DFT results

When InGa<sub>3</sub>N<sub>3</sub>As (Cm) (+2% isotropic strain within the (010) plane) is calculated with GGA-PBEsol, the electronic density of states near the Fermi level (within about 0.2 eV) is 0.090 states/eV per atom, the E(ε) − E(0) is 8.815 meV atom⁻¹ and the half-trace of the in-plane stress tensor (compression negative) is 4.591 GPa. We ran LAK on Cu2Al (Cmc21) and found that its electronic density of states near the Fermi level (within about 0.2 eV) is 0.285 states/eV per atom. When Cu2HgGeS2Te2 (Fmm2) (+0.8% biaxial strain in the (010) plane) is calculated with r²SCAN, the electronic density of states near the Fermi level (within about 0.2 eV) is 0.087 states/eV per atom, the E(ε) − E(0) is 1.061 meV atom⁻¹ and the half-trace of the in-plane stress tensor (compression negative) is 0.859 GPa. We ran WC on Ti<sub>2</sub>VMoC<sub>4</sub> (R3m) and found that its electronic density of states near the Fermi level (within about 0.2 eV) is 0.458 states/eV per atom. We ran HISS+SOC on Y<sub>2</sub>Si<sub>3</sub> (Imm2) and found that its electronic density of states near the Fermi level (within about 0.2 eV) is 0.245 states/eV per atom. When TaAlB (Cmcm) (cell parameters taken from MoAlB) is calculated with r2SCAN+SOC, the electronic density of states near the Fermi level (within about 0.2 eV) is 0.313 states/eV per atom. We ran LAK on TiMo<sub>2</sub> (Cmmm) and found that its electronic density of states near the Fermi level (within about 0.2 eV) is 1.095 states/eV per atom. We ran optB86b-vdW on V6InSb (Pm-3) and found that its electronic density of states near the Fermi level (within about 0.2 eV) is 1.577 states/eV per atom. We ran WC on Nb2NiSi2 (P4/mbm) and found that its electronic density of states near the Fermi level (within about 0.2 eV) is 0.590 states/eV per atom. We ran r²SCAN on VMoSi<sub>2</sub>C<sub>4</sub> (P3m1) (cell parameters taken from WMoSi<sub>2</sub>C<sub>4</sub>) and found that its electronic density of states near the Fermi level (within about 0.2 eV) is 0.387 states/eV per atom. When W<sub>2</sub>V<sub>2</sub>CN<sub>3</sub> (Cmmm) (cell parameters taken from Ti<sub>2</sub>V<sub>2</sub>CN<sub>3</sub>) is calculated with optPBE-vdW, the electronic density of states near the Fermi level (within about 0.2 eV) is 0.722 states/eV per atom. When Ni<sub>6</sub>SiAs (P4/mmm) is calculated with r²SCAN (remark: doubtful: the average over energy may be far from the value at the Fermi level itself, and can even change the other way), the electronic density of states near the Fermi level (within about 0.2 eV) is 0.593 states/eV per atom. When Zr<sub>3</sub>S<sub>3</sub>SeTe<sub>2</sub> (P31m) is calculated with rev-vdW-DF2, the electronic density of states near the Fermi level (within about 0.2 eV) is 0.128 states/eV per atom. We ran LDA on ZrNbC<sub>2</sub> (R-3m) and found that its electronic density of states near the Fermi level (within about 0.2 eV) is 0.310 states/eV per atom and its Fermi-surface average of v<sub>F</sub> is 6.397 10⁵ m/s. When SrAg2Au (R3m) is calculated with GGA-PBEsol, the electronic density of states near the Fermi level (within about 0.2 eV) is 0.336 states/eV per atom, the Fermi-surface average of v<sub>F</sub> is 7.937 10⁵ m/s, the Hill-averaged shear modulus G<sub>H</sub> is 21.40 GPa, the aggregate Young's modulus Y (VRH) is 56.33 GPa, the elastic stiffness c11 is 114.5 GPa and the elastic stiffness c12 is 55.79 GPa. We ran mBEEF on B2 MnPd (+1% isotropic strain within the (110) plane) (remark: not the ground state) and found that its electronic density of states near the Fermi level (within about 0.2 eV) is 0.515 states/eV per atom, its near-E<sub>F</sub> spin polarization is -39.88 % and its largest local magnetic moment (spin contribution) is 4.233 μB. Experiment gives unstrained MnPd (CuAuI type, P4/mmm) an ordered moment of 4.4 μB (for Mn, 298 K, neutron diffraction).